DFT results

3-layer stack of GaSe in AbbA BccB CbbC stacking, sites lettered from the bottom, anions in capitals
functional: DFT (LDA)
remark: not checked against measurements
⟨φ⟩_2 − ⟨φ⟩_1 (layer averages of the electrostatic potential at the atoms, numbered from the lowest layer): -23.4 mV
⟨φ⟩_3 − ⟨φ⟩_2 (layer averages of the electrostatic potential at the atoms, numbered from the lowest layer): -8.3 mV

5-layer stack of BN in Ab Ca Ac Ba Ab stacking, sites lettered from the bottom, anions in capitals
functional: rev-vdW-DF2 with spin-orbit coupling
remark: not checked against measurements
⟨φ⟩_2 − ⟨φ⟩_1 (layer averages of the electrostatic potential at the atoms, numbered from the lowest layer): -105.1 mV
⟨φ⟩_3 − ⟨φ⟩_2 (layer averages of the electrostatic potential at the atoms, numbered from the lowest layer): -5.2 mV
⟨φ⟩_4 − ⟨φ⟩_3 (layer averages of the electrostatic potential at the atoms, numbered from the lowest layer): -138.0 mV
⟨φ⟩_5 − ⟨φ⟩_4 (layer averages of the electrostatic potential at the atoms, numbered from the lowest layer): -30.8 mV

3-layer stack of WSi2N4 in AbBcBbA CaAbAaC AcCbCcA stacking, sites lettered from the bottom, anions in capitals
functional: DFT (LDA)
remark: not checked against measurements
⟨φ⟩_2 − ⟨φ⟩_1 (layer averages of the electrostatic potential at the atoms, numbered from the lowest layer): -129.9 mV
⟨φ⟩_3 − ⟨φ⟩_2 (layer averages of the electrostatic potential at the atoms, numbered from the lowest layer): -4.4 mV

van der Waals stack of 5 WS₂ sheets in the order AbA, BaB, AcA, BaB, AbA, sites lettered from the bottom, anions in capitals
functional: r2SCAN+rVV10
remark: not checked against measurements
⟨φ⟩_2 − ⟨φ⟩_1 (layer averages of the electrostatic potential at the atoms, numbered from the lowest layer): 7.2 mV
number of electrons transferred per unit area from layer 1 to layer 2 above it: -0.10 ×10¹² cm⁻²
⟨φ⟩_3 − ⟨φ⟩_2 (layer averages of the electrostatic potential at the atoms, numbered from the lowest layer): -54.1 mV
number of electrons transferred per unit area from layer 2 to layer 3 above it: 1.70 ×10¹² cm⁻²
⟨φ⟩_4 − ⟨φ⟩_3 (layer averages of the electrostatic potential at the atoms, numbered from the lowest layer): 54.1 mV
number of electrons transferred per unit area from layer 3 to layer 4 above it: -1.70 ×10¹² cm⁻²

5-layer stack of MoS2 in AbA CaC BcB CbC BcB stacking, sites lettered from the bottom, anions in capitals
functional: DFT (LDA)
remark: not checked against measurements
⟨φ⟩_2 − ⟨φ⟩_1 (layer averages of the electrostatic potential at the atoms, numbered from the lowest layer): 96.0 mV
⟨φ⟩_3 − ⟨φ⟩_2 (layer averages of the electrostatic potential at the atoms, numbered from the lowest layer): 80.7 mV
⟨φ⟩_4 − ⟨φ⟩_3 (layer averages of the electrostatic potential at the atoms, numbered from the lowest layer): -0.7 mV
⟨φ⟩_5 − ⟨φ⟩_4 (layer averages of the electrostatic potential at the atoms, numbered from the lowest layer): -12.9 mV

6-layer stack of H-MoTe2 in AbA BcB CaC AbA BcB CaC stacking, sites lettered from the bottom, anions in capitals
functional: optB86b-vdW
remark: not checked against measurements
⟨φ⟩_2 − ⟨φ⟩_1 (layer averages of the electrostatic potential at the atoms, numbered from the lowest layer): -46.7 mV
⟨φ⟩_3 − ⟨φ⟩_2 (layer averages of the electrostatic potential at the atoms, numbered from the lowest layer): -57.0 mV
⟨φ⟩_4 − ⟨φ⟩_3 (layer averages of the electrostatic potential at the atoms, numbered from the lowest layer): -56.9 mV
⟨φ⟩_5 − ⟨φ⟩_4 (layer averages of the electrostatic potential at the atoms, numbered from the lowest layer): -56.9 mV
⟨φ⟩_6 − ⟨φ⟩_5 (layer averages of the electrostatic potential at the atoms, numbered from the lowest layer): -63.5 mV

stack of α-In2Se3 (fourfold side down), α-In2Se3 (fourfold side down) and α-In2Se3 (fourfold side up) (bottom to top) in AbBcA BcCaB CbAaC stacking, sites lettered from the bottom, anions in capitals
functional: DFT (LDA)
remark: not checked against measurements; rough, as the gap is nearly or fully closed
⟨φ⟩_2 − ⟨φ⟩_1 (layer averages of the electrostatic potential at the atoms, numbered from the lowest layer): -888.6 mV
⟨φ⟩_3 − ⟨φ⟩_2 (layer averages of the electrostatic potential at the atoms, numbered from the lowest layer): 129.2 mV

5-layer stack of WSe2 in AbA BcB CbC BaB AbA stacking, sites lettered from the bottom, anions in capitals
functional: rev-vdW-DF2 with spin-orbit coupling
remark: not checked against measurements
⟨φ⟩_2 − ⟨φ⟩_1 (layer averages of the electrostatic potential at the atoms, numbered from the lowest layer): -41.7 mV
⟨φ⟩_3 − ⟨φ⟩_2 (layer averages of the electrostatic potential at the atoms, numbered from the lowest layer): -1.8 mV
⟨φ⟩_4 − ⟨φ⟩_3 (layer averages of the electrostatic potential at the atoms, numbered from the lowest layer): -51.1 mV
⟨φ⟩_5 − ⟨φ⟩_4 (layer averages of the electrostatic potential at the atoms, numbered from the lowest layer): -10.7 mV

3-layer stack of GaS in AbbA BccB AbbA stacking, sites lettered from the bottom, anions in capitals
functional: DFT (LDA)
remark: not checked against measurements
⟨φ⟩_2 − ⟨φ⟩_1 (layer averages of the electrostatic potential at the atoms, numbered from the lowest layer): -18.9 mV
⟨φ⟩_3 − ⟨φ⟩_2 (layer averages of the electrostatic potential at the atoms, numbered from the lowest layer): 18.9 mV

3-layer stack of MoSi2N4 in AbBcBbA BcCaCcB CbBaBbC stacking, sites lettered from the bottom, anions in capitals
functional: rev-vdW-DF2 with spin-orbit coupling
remark: not checked against measurements
⟨φ⟩_2 − ⟨φ⟩_1 (layer averages of the electrostatic potential at the atoms, numbered from the lowest layer): 138.1 mV
⟨φ⟩_3 − ⟨φ⟩_2 (layer averages of the electrostatic potential at the atoms, numbered from the lowest layer): -0.7 mV